r2SCAN run on Ti2Ni (Fd-3m), Bi substituting for Ti (14-fold site), 1 in 16 finished: lattice parameter a = 11.29 angstrom, doped-site bond distance d_avg, averaged over the 14 nearest neighbours = 2.945 angstrom, change in cell volume per atom = 1.356 %
r2SCAN run on tetragonal ordered Sn0.75Ge0.25Se (P4/mmm) finished: lattice parameter a = 4.198 angstrom, lattice parameter c = 11.81 angstrom, theoretical density = 5.941 g cm⁻³, average nearest-neighbour interatomic distance = 2.892 angstrom, average bond length from Se to its 6 closest atoms = 2.963 angstrom
r2SCAN run on trigonal K3Ta2FeO9 (P-3m1) finished: lattice parameter a = 5.512 angstrom, lattice parameter c = 6.751 angstrom
r2SCAN run on PtNi2Al3 (P4/mmm), Ga substituting for Al (14-fold site), 1 in 12 finished: lattice parameter a = 2.905 angstrom, lattice parameter c = 8.990 angstrom, doped-site bond distance d_avg, averaged over the 14 nearest neighbours = 2.664 angstrom, change in cell volume per atom = 0.094 %
r2SCAN+D3(BJ) run on 1T-TaS2 (P-3m1), Pb substituting for Ta, 1 in 18 finished: lattice parameter a = 3.411 angstrom, lattice parameter c = 5.875 angstrom, doped-site bond distance d_avg, averaged over the 6 nearest neighbours = 2.649 angstrom, change in cell volume per atom = 1.969 %
r2SCAN run on monoclinic WP2 (C2/m), Rh substituting for W, 1/12 substitution finished: lattice parameter a = 8.473 angstrom, unit cell dimension b = 3.215 angstrom, lattice parameter c = 7.450 angstrom, doped-site bond distance d_avg, averaged over the 11 nearest neighbours = 2.749 angstrom, change in cell volume per atom = 0.352 %
r2SCAN run on tetragonal SrLu2O4 (I4_1/amd), Cl substituting for O, 1/16 substitution finished: lattice parameter a = 6.878 angstrom, lattice parameter c = 9.733 angstrom, doped-site bond distance d_avg, averaged over the 4 nearest neighbours = 2.763 angstrom, change in cell volume per atom = 2.972 %
r2SCAN run on tetragonal Sc2IrAg (P4/mmm), Pt substituting for Ag, 1/8 substitution finished: lattice parameter a = 4.704 angstrom, lattice parameter c = 3.224 angstrom, doped-site bond distance d_avg, averaged over the 14 nearest neighbours = 3.026 angstrom, change in cell volume per atom = -0.592 %